Simulation summary

A C atom (in a molecule with no bond to the surface; bonded to H and 2 O) of intact adsorbed HCOOH on (101) surface of α-cristobalite SiO2 bearing 2.4 trimethylsiloxy and 2.4 OH groups per square nanometer (adsorption density 0.61 nm⁻²) was studied in r2SCAN+rVV10 (remark: one of several forms of this termination; at best metastable, as a reacted form is lower), where its bond length C-H equals 1.10 Å, its shortest bond length C-O equals 1.21 Å, its longest bond length C-O equals 1.31 Å and its height above the adsorbate-free surface's top heavy atom equals -0.9 Å.